According to r2SCAN+rVV10, InRbSi$_{2}$S$_{6}$ (I4/mcm, no. 140) (gap: HSE06, wavelength: 589, thickness: 500) has a calculated Kane energy parameter of the lowest vertical band-to-band transition of 0.00 eV.
At the r2SCAN+rVV10 level, KInBr2 (R-3m) shows a calculated Kane energy parameter of the lowest vertical band-to-band transition of 1.72 eV.
According to DFT (r2SCAN), chalcopyrite Ga$_{2}$AsP has a calculated Kane energy parameter of the lowest vertical band-to-band transition of 17.56 eV and a calculated optical absorption edge minus bandgap of 0.07 eV.
At the r2SCAN+rVV10 level, vacancy-ordered double perovskite Rb2TeCl6 (Fm-3m) shows a calculated Kane energy parameter of the lowest vertical band-to-band transition of 1.64 eV.